Computed values

Compound & Space group & Case & Method & Remark & Binding energy Eb of the defect pair (negative for attraction) [eV] \\
\hline
Nb10LiGa7 & Cm & close pair & MACE-MPA-0 (machine-learned potential) & doubtful: the cells may differ in a second way, such as a distortion that only some of them made, so their differences needn't come from the stated change & -0.690 \\
Sn₆Ge₁₄As & Cm & middle pair & DFT (r2SCAN) & doubtful & 0.397 \\
Hf₁₃Re₂Te₁₀ & C2/m & middle pair & hybrid DFT (HSE06) & doubtful: it includes the strain energy of another functional's geometry & 0.406 \\
Y₃Ta₆ON₁₁ & Cm & far pair & DFT (LDA) & doubtful: it includes the strain energy of another functional's geometry & 1.072 \\
AuSi₇C₈ & P1 & middle pair & DFT (r2SCAN) & - & 0.017 \\
PtAu5Sn6Sb6 & R3 & close pair & PET-OMat-S (machine-learned potential) & doubtful: the cells may differ in a second way, such as a distortion that only some of them made, so their differences needn't come from the stated change & 0.131 \\
Nb₇B₆S & C2 & middle pair & CHGNet 0.3.0 (machine-learned potential) & - & 0.024 \\
BeZn₈Te₉ & Cm & close pair & PET-MAD-S 1.6+D3(BJ) (machine-learned potential) & - & 0.013 \\